Simulation summary

low-density a-InGaZnO4 (ρ = 5.24 g/cm³), In atom (neighbours O at 2.07, 2.14, 2.16, 2.20, 2.28 and 2.60 Å; nearest metal Ga at 2.88 Å; 3.92 Å from the defect) at an O vacancy (charge +2; the missing O was bonded to 1 In, 1 Ga and 1 Zn; nearest metals Zn at 2.2 Å, Ga at 3.0 Å, Zn at 3.4 Å, In at 3.4 Å and Zn at 3.4 Å) by HSE06 on r2SCAN geometries (remark: such values missed their lab check, which had only other elements; a learned potential made the glass; the structure isn't a minimum in HSE06; includes a lasting rearrangement of the glass; the sign means little, as η is near 1) -> ¹¹⁵In nuclear quadrupole coupling constant (C_Q) -317 MHz, EFG asymmetry parameter η 0.94
amorphous In-Ga-Zn oxide (In:Ga:Zn = 10:1:1), In atom (bonded to 6 O; to 5 O without the defect; 3.88 Å from the defect) at an O vacancy (charge 0; the missing O was bonded to 3 In; nearest metals In at 1.9 Å, In at 2.0 Å, In at 2.3 Å, In at 3.5 Å and In at 3.8 Å) by r²SCAN (remark: such values missed their lab check, which had only other elements; a learned potential made the glass; it may ionize in a larger cell) -> ¹¹⁵In nuclear quadrupole coupling constant (C_Q) -127 MHz, EFG asymmetry parameter η 0.83